Calculated properties

| Compound | Case | Method | Remark | Work function [eV] |
|---|---|---|---|---|
| CuCoSeTe | isolated sheet, lattice fixed to that of FeCoSeTe | LDA | doubtful | 4.75 |
| FeRhO<sub>4</sub> | isolated sheet | rSCAN | - | 7.31 |
| TaVNb<sub>2</sub>S<sub>8</sub> | isolated sheet | GGA-PBEsol | - | 5.45 |
| VSnSe<sub>4</sub> | isolated sheet | GGA-PBE | - | 5.43 |
| ordered Sn<sub>0.5</sub>Ge<sub>0.5</sub>Te<sub>2</sub> | isolated sheet | GGA-PBEsol | - | 5.06 |
| C | isolated sheet, uniaxial ΔL/L<sub>0</sub> = -2% along the in-plane direction orthogonal to a shortest lattice vector | revPBE | - | 4.09 |
| VZrSe<sub>4</sub> | isolated sheet | revPBE | - | 5.48 |
| ordered ReS1.5Se0.5 | isolated sheet | LDA+SOC | doubtful: the cells may differ in a second way, such as a distortion that only some of them made, so their differences needn't come from the stated change | 4.68 |
| TiPbSe<sub>2</sub>Te<sub>2</sub> | isolated sheet | GGA-PBEsol | doubtful | 5.06 |
| HfSnSe<sub>4</sub> | isolated sheet | RPBE | - | 5.99 |
| Nb<sub>2</sub>CS<sub>2</sub> | isolated sheet, +1% uniaxial strain along the shortest lattice vector | GGA-PBE | - | 5.56 |
| ordered Hf<sub>0.5</sub>Zr<sub>0.5</sub>SnSe<sub>4</sub> | isolated sheet, +2.4% uniaxial strain along the shortest lattice vector, other dimensions fixed | GGA-PBEsol | - | 5.92 |